Calculated properties

A Zn atom (neighbours O at 1.95, 2.00, 2.11, 2.16 and 2.17 Å; nearest metal In at 3.16 Å; 4.5 Å from the defect) at interstitial H (charge 0; as H on metal; nearest metals Zn at 1.8 Å, Zn at 2.4 Å, Ga at 2.4 Å, In at 2.5 Å and In at 2.9 Å) in non-crystalline InGaZnO$_4$ was studied in r2SCAN (remark: a learned potential made the glass; the isotropic part lacks core polarization; this form is never the stable one in HSE06), where its isotropic part of the ⁶⁷Zn hyperfine interaction equals -3.5 MHz, its principal ⁶⁷Zn hyperfine coupling constant of smallest magnitude equals -1.1 MHz, its ⁶⁷Zn HFC tensor principal value of intermediate magnitude equals -4.1 MHz and its largest-magnitude ⁶⁷Zn A-tensor principal component equals -5.3 MHz. Within HSE06 on r2SCAN geometries, a Zn atom (neighbours O at 1.96, 1.96 and 1.99 Å; nearest metal Zn at 2.95 Å; 1.91 Å from the defect) with the most spin in its sphere at an O vacancy (charge +1; the missing O was bonded to 2 Ga and 1 Zn; nearest metals Zn at 1.9 Å, Ga at 2.1 Å, Ga at 2.3 Å, Ga at 3.2 Å and Zn at 3.2 Å) in gallium zinc oxide (amorphous, 1 Ga per 1 Zn) (remark: not checked against measurements; a learned potential made the glass; it may ionize in a larger cell; the isotropic part lacks core polarization; this form is never the stable one in HSE06) is found to have an isotropic part of the ⁶⁷Zn hyperfine interaction of 440 MHz, a principal ⁶⁷Zn hyperfine coupling constant of smallest magnitude of 430 MHz, a ⁶⁷Zn HFC tensor principal value of intermediate magnitude of 431 MHz and a largest-magnitude ⁶⁷Zn A-tensor principal component of 459 MHz. Within LAK on r2SCAN geometries, a Zn atom (neighbours O at 1.98, 2.02, 2.07 and 2.11 Å; H at 1.78 Å; nearest metal Zn at 2.94 Å; 1.78 Å from the defect) at interstitial H (charge 0; as H on metal; nearest metals Zn at 1.7 Å, Zn at 1.8 Å, Zn at 3.1 Å, Zn at 3.3 Å and Ga at 3.3 Å) in amorphous Ga-Zn oxide (Ga:Zn = 1:5) (remark: a learned potential made the glass; the structure isn't a minimum in HSE06; the isotropic part lacks core polarization; this form is never the stable one in HSE06) is found to have an isotropic part of the ⁶⁷Zn hyperfine interaction of -38.7 MHz, a principal ⁶⁷Zn hyperfine coupling constant of smallest magnitude of -31.8 MHz, a ⁶⁷Zn HFC tensor principal value of intermediate magnitude of -32.5 MHz and a largest-magnitude ⁶⁷Zn A-tensor principal component of -51.7 MHz. A Zn atom (neighbours O at 1.90, 1.92, 1.93 and 1.94 Å; nearest metal Zn at 2.89 Å; 4.36 Å from the defect) at an O vacancy holding two H (charge +1; as two H on metals; the missing O was bonded to 4 Zn; nearest metals Zn at 1.8 Å, Zn at 2.1 Å, Zn at 2.5 Å, Zn at 2.8 Å and Ga at 3.4 Å) in In-Ga-Zn oxide (amorphous, 1:3:6 metal atomic ratio) was studied in LAK on r2SCAN geometries (remark: a learned potential made the glass; the structure isn't a minimum in HSE06; the isotropic part lacks core polarization; this form is never the stable one in HSE06), where its isotropic part of the ⁶⁷Zn hyperfine interaction equals -45.3 MHz, its principal ⁶⁷Zn hyperfine coupling constant of smallest magnitude equals -32.2 MHz, its ⁶⁷Zn HFC tensor principal value of intermediate magnitude equals -38.5 MHz and its largest-magnitude ⁶⁷Zn A-tensor principal component equals -65.1 MHz. Within LAK on r2SCAN geometries, a Zn atom (neighbours O at 1.96, 1.99, 2.03, 2.11 and 2.20 Å; H at 2.16 Å; nearest metal In at 2.94 Å; 2.16 Å from the defect) at interstitial H (charge 0; as H on metal; nearest metals Zn at 2.2 Å, In at 2.5 Å, In at 2.6 Å, In at 2.9 Å and Zn at 3.0 Å) in indium zinc oxide (amorphous, 1 In per 2 Zn) (remark: a learned potential made the glass; the structure isn't a minimum in HSE06; the isotropic part lacks core polarization; this form is never the stable one in HSE06) is found to have an isotropic part of the ⁶⁷Zn hyperfine interaction of -23.9 MHz, a principal ⁶⁷Zn hyperfine coupling constant of smallest magnitude of -19.4 MHz, a ⁶⁷Zn HFC tensor principal value of intermediate magnitude of -24.8 MHz and a largest-magnitude ⁶⁷Zn A-tensor principal component of -27.6 MHz. A Zn atom (neighbours O at 2.04, 2.10, 2.14 and 2.16 Å; H at 1.70 Å; nearest metal Zn at 2.76 Å; 1.7 Å from the defect) at an O vacancy holding one H (charge 0; as H on metal; the missing O was bonded to 2 In and 1 Zn; nearest metals In at 2.0 Å, In at 2.0 Å, Zn at 3.0 Å, Zn at 3.3 Å and In at 3.7 Å) in indium zinc oxide (amorphous, 2 In per 1 Zn) was studied in LAK on r2SCAN geometries (remark: not checked against measurements; a learned potential made the glass; it may ionize in a larger cell; the isotropic part lacks core polarization; this form is never the stable one in HSE06), where its isotropic part of the ⁶⁷Zn hyperfine interaction equals 18.4 MHz, its principal ⁶⁷Zn hyperfine coupling constant of smallest magnitude equals 16.9 MHz, its ⁶⁷Zn HFC tensor principal value of intermediate magnitude equals 17.3 MHz and its largest-magnitude ⁶⁷Zn A-tensor principal component equals 20.9 MHz. A Zn atom (neighbours O at 1.97, 1.97, 2.01 and 2.10 Å; nearest metal Ga at 3.11 Å; 3.7 Å from the defect) at an O vacancy holding one H (charge 0; as H on metal; the missing O was bonded to 2 Ga and 1 Zn; nearest metals Zn at 1.4 Å, Ga at 1.9 Å, Ga at 2.3 Å, Zn at 3.1 Å and Zn at 3.7 Å) in amorphous In-Ga-Zn oxide (In:Ga:Zn = 1:3:2) was studied in LAK on r2SCAN geometries (remark: not checked against measurements; a learned potential made the glass; the isotropic part lacks core polarization; this form is never the stable one in HSE06), where its isotropic part of the ⁶⁷Zn hyperfine interaction equals 12.7 MHz, its principal ⁶⁷Zn hyperfine coupling constant of smallest magnitude equals 11.7 MHz, its ⁶⁷Zn HFC tensor principal value of intermediate magnitude equals 11.8 MHz and its largest-magnitude ⁶⁷Zn A-tensor principal component equals 14.7 MHz. Within HSE06 on r2SCAN geometries, a Zn atom (neighbours O at 1.85, 1.96 and 2.06 Å; nearest metal Zn at 2.57 Å; 1.89 Å from the defect) with the most spin in its sphere at an O vacancy (charge +1; the missing O was bonded to 1 In, 1 Ga and 2 Zn; nearest metals Zn at 1.9 Å, Zn at 1.9 Å, Ga at 2.0 Å, In at 2.4 Å and In at 3.3 Å) in In-Ga-Zn oxide (amorphous, 2:3:1 metal atomic ratio) (remark: not checked against measurements; a learned potential made the glass; the structure isn't a minimum in HSE06; the isotropic part lacks core polarization; this form is never the stable one in HSE06) is found to have an isotropic part of the ⁶⁷Zn hyperfine interaction of 273 MHz, a principal ⁶⁷Zn hyperfine coupling constant of smallest magnitude of 260 MHz, a ⁶⁷Zn HFC tensor principal value of intermediate magnitude of 263 MHz and a largest-magnitude ⁶⁷Zn A-tensor principal component of 297 MHz.